compound & system & theory & remark & ground-state defect charge q for εF at the valence-band maximum of In2O3 (bixbyite) [e] \\
\hline
substitutional N at the O site with added H near the interface between amorphous Al2O3 and bixbyite In2O3(001) & in bixbyite In2O3, 7.2 Å from interface 1 & HSE06 & one site in one model; shallow levels aren't counted; the passivant doesn't stay bonded at the defect; a nearby site is lower; a lower state of another sort isn't counted; includes a wider rearrangement of the stack; a more oxidized form may be more stable; its depth differs with its charge & 6 \\